Q: What does PBE give for a 2D slab of PbSTe (in the unit cell of SnSTe) (remark: doubtful)?
A: The WF is 5.3 eV.